Computed values

r²SCAN predicts that Zn3TeSe2 in Cc has a formation energy of -0.74 eV/atom.
r²SCAN predicts that Hf2TcIn in Fm-3m has a formation energy of -0.27 eV/atom.